Simulation summary

According to GGA-PBEsol, TaCu5 (P4/mmm) has a formation energy from the elements of 0.06 eV atom⁻¹. At the GGA-PBEsol level, Ti3GaN (Cmcm) shows a Debye temperature from elastic constants of 618.1 K. According to r²SCAN, TiV3Sn2Ge2 (P3m1) (remark: doubtful) has a density of states N(E) averaged over approximately EF ± 0.2 eV of 0.571 states/eV per atom, a degree of spin polarisation around EF of 7.48 % and a maximum local spin moment of 1.592 Bohr magnetons. At the SevenNet-l3i5 (machine-learned potential) level, Ti2AuNiCu2In2 (P-4m2) (remark: without LO-TO splitting) shows a highest phonon wavenumber at q = 0 (without LO–TO splitting) of 211 1/cm. At the r²SCAN level, hexagonal Ge2Bi2Te5 (P-3m1) ((0001) in-plane biaxial strain of -2.4%) shows a conduction-band effective mass of 0.16 mₑ. At the HSE level, LaAlP2O6 (R-3m) (at 5 GPa) shows a volumetric strain of -3.366 %. According to r²SCAN, Mo2Ru3 (P3m1) (+1.5% uniaxial strain along [0001]) has a volume per atom of 14.5 Å3/atom. According to PBEsol+DMFT, Pd5Co2Sn (I4/mmm) has a maximum PM-phase persistent d-shell moment of 1.900 Bohr magnetons and a largest instantaneous d-shell moment m_inst of 1.991 Bohr magnetons.